Simulation summary

[rev-vdW-DF2] uncoated wurtzite-phase ZnO (10-10), ordered monolayer of the amine C18H39N (R-NH2 → RNH2*, R = octadecyl), coverage 3.98 molecules nm⁻², 2 per surface cell (remark: this kind of calculation missed its lab check; such changes were mostly too negative): vacuum level shift ΔE_vac on coating, excluding band bending = -2.45 eV
[TASK on r²SCAN+rVV10 geometries] γ-InSe (R3m) doped with As on 2% of the Se sites (3.4×10²⁰ cm⁻³), 3D bulk layered phase, charge-neutral ordered dopants, site bonded to 3 In, lower half of its layer along z, undoped r2SCAN+rVV10 cell, 3m dopant site, no spin-orbit (remark: not checked against measurements; another form is close in energy, and other methods may prefer it): number of delocalised holes introduced per dopant = 1
[DFT-HSE06] cubic Y2O3 (space group Ia-3), Ca on Y's site next to Zr on Y's site, in its lowest form at each charge (remark: not checked against measurements): donor level (+/0) above E_v = 0.40 eV, pressure coefficient of the energy separation from the VBM up to the (+1/0) level = -8 meV/GPa, pressure dependence of the (+1/0) level depth below E_C, d(E_C − E_T)/dP = 37 meV/GPa
[PBEsol on HSE06 geometries] Al2SiO5-on-GaN heterostructure with (0001) substrate orientation, N dangling bond (backed by three Ga) with S in place of the N (charge 0; 0.6 Å into the GaN from the interface at the N face (000-1) of GaN; nearest its centre are S at 0.0 Å, Ga at 2.2 Å and Ga at 2.2 Å) in a stack (remark: atoms' shifts narrowly missed their lab check; one small model of the interface): initial-state contribution to the defect-induced N 1s binding-energy shift ΔE_B, averaged over 3 atoms 3.3 Å from the defect center (algebraically lower of 2 distinct shifts at that distance) = -0.03 eV, defect-induced initial-state N 1s binding-energy shift for one atom 3.3 Å from the defect center (higher-valued of 2 site types at that distance) = 0.03 eV, defect-induced initial-state Al 2p core-level shift for one atom 3.4 Å from the defect center = 0.05 eV, defect-induced ΔE_B(N 1s) (initial state, averaged over 2 atoms 3.5 Å from the defect center) = 0.11 eV, defect-induced initial-state Al 2p core-level shift for one atom 3.5 Å from the defect center = 0.04 eV
[ωB97M-V//ωB97X-D3(BJ)] gas-phase ligand exchange Co(acac)2 + Si2H6 → CoH(acac) + CH3C(O)CHC(CH3)OSiH2SiH3, acac: acetylacetonate: Eckart transmission coefficient for the highest-energy transition state at 100 °C = 1, Eckart transmission coefficient for the highest-energy transition state at 200 °C = 1, Eckart transmission coefficient for the highest-energy transition state at 300 °C = 1, Eckart transmission coefficient for the highest-energy transition state at 400 °C = 1
[DFT-HSE06] 4H-SiC (space group P63mc), interstitial Rh, 4H polytype, charge 0, spin 1/2, about C1 symmetry, nucleus: Si with 3 C at 1.84 to 1.99 Å and 1 Rh at 2.14 Å, 2.66 Å from the atom with the most spin (remark: the isotropic part lacks core polarization): isotropic hyperfine constant a(²⁹Si) = -21.8 MHz, ²⁹Si anisotropic HFCC A_aniso (A∥ = A_iso + 2A_aniso) = -4.99 MHz
[optB88-vdW on rev-vdW-DF2 geometries] bare (111)-oriented platinum surface, ordered monolayer of the phosphonic acid C10H6F17O3P (R-PO(OH)2 → RPO3H* + ½ H2, R = 1H,1H,2H,2H-perfluorodecyl), coverage 2.5 molecules nm⁻², 1 per surface cell (remark: not checked against measurements): energy change per molecule on reaction of the gas with the uncoated surface (negative if energy is released) = -1.94 eV
[DFT-r2SCAN] indium dangling bond with two P neighbours and one O neighbour plus an added Cl atom, near an Al2O3/InP(001) (In-terminated) interface, 0.4 Å into InP from interface 1 (cation-terminated top (001) face of InP, in contact with Al2O3) (remark: one site in one model; the site was built around H, so may be tight; a lower structure may be missing; the passivant also bonds to other atoms; not checked against measurements): Cl binding energy at fixed charge state q = 0 (free-atom reference, positive = bound) = 4.12 eV, Cl binding energy relative to the gas-phase atom (positive when bound, electron chemical potential at the InP CBM) = 4.12 eV
[r²SCAN+rVV10//rev-vdW-DF2] SiH3CH3 adsorbed on Si-terminated IrSi(011) (axes b < a < c) precovered with 8.9 CH3 per nm², 1.57 nm² of surface per periodic cell (remark: the same calculation in rev-vdW-DF2 missed its lab check on clean surfaces; the layer rearranges into a lower form than its reference; it may split as it lands): adsorption energy difference from the bare surface (positive if weaker) = 0.22 eV
[LC-ωPBE-D3(BJ)/SMD//B3LYP-D4] HF-induced splitting of Ti(OH)F2-OTi(OH)3 (TiO2 model cluster) at its Ti–O bond under aqueous conditions, pathway other than the lowest located, new ligand first coordinates at the metal center, 3 additional waters treated explicitly, 1 molar etchant (remark: this method missed its lab check; the metal has fewer neighbors than in many solids, so may react far more easily than its film; the metal may hold too few waters; ωB97M-V's barriers on metals are below measured ones; forms with a further bridge, which can be much lower, were left out): ΔG‡(25 °C, largest rise from reactants or any earlier minimum) = 54.0 kJ mol⁻¹
[r²SCAN+rVV10] single Mg adatom at a close-packed step of W(110) (remark: the slab's magnetism may be an artefact): adatom energy at the step bottom relative to the terrace = -0.591 eV
[DFT-r2SCAN] a-In–Ga–Zn–O with cation ratio In:Ga:Zn = 1:3:6, Zn atom (neighbours O at 1.85, 1.90 and 1.94 Å; nearest metal Ga at 2.98 Å; 2.41 Å from the defect) at an O vacancy (charge +2; the missing O was bonded to 2 Ga and 1 Zn; nearest metals Ga at 1.6 Å, Ga at 2.0 Å, Zn at 2.4 Å, Ga at 3.3 Å and Zn at 3.3 Å) (remark: such values missed their lab check; a learned potential made the glass; includes a lasting rearrangement of the glass): nuclear quadrupole coupling constant C_Q of ⁶⁷Zn = 57.0 MHz, EFG asymmetry parameter η = 0.17
[HSE06 ΔSCF on r²SCAN geometries] amorphous In-Zn-O with In:Zn = 5:1, nearest metal to an H on metal at an O vacancy holding two H (charge +2) (remark: not checked against measurements; a learned potential made the glass; without the cell's charged background, about 0.2 eV higher per unit of positive charge; some sites include a lasting rearrangement of the glass): mean shift in In 3d core-electron binding energy (ΔCEBE) across 4 sites where the atom is indium, measured from that element's average in the defect-free film = 0.42 eV, minimum In 3d core-level binding-energy shift over 4 In sites (relative to the In mean in the defect-free film) = 0.15 eV, highest In 3d core-level shift among 4 In sites, relative to the mean In 3d binding energy of the defect-free film = 0.64 eV
[r²SCAN+rVV10] α-quartz SiO2(0001) with 9.7 geminal silanols per nm², gain peak (mostly the bend of OH bonded to Hf and Si) in the infrared difference spectrum (after less before, reacting groups only, field normal to the surface, 20 cm-1 line width) of the step O-H* + HfCl4 → O-HfCl3* + HCl, 1.4 nm² cell (remark: not checked against measurements; the product may have lower forms): per-cell gain in infrared absorption intensity, given as that of one equally tall line = 53 km/mol
[r²SCAN+rVV10//rev-vdW-DF2] Al(CH3)2Cl* → Al(CH3)Cl* + CH3* on Cl-precovered, Al-terminated Al3Ta(110) (8.6 Cl/nm²), 1.4 nm² of surface per periodic cell (remark: the same calculation in rev-vdW-DF2 missed its lab check on clean surfaces' barriers; the layer has a lower arrangement that the search missed; the surface itself rearranges; may include a further rebuilding of the surface; no saddle, and the path may rise further): top of the proposed energy profile, with the gas-phase reactant as the zero of energy = 0.52 eV
[ωB97X-D3(BJ)] reaction of WBr5 with CH3CH2OH to form W(CH3CH2O)Br4 and HBr in the gas phase: ΔS‡ (298 K, 1 bar, doublet path, vs. separated reactants) = -175.7 J/(mol K), ZPE(TS) − ΣZPE(isolated reactants) for the doublet path = -11.1 kJ mol⁻¹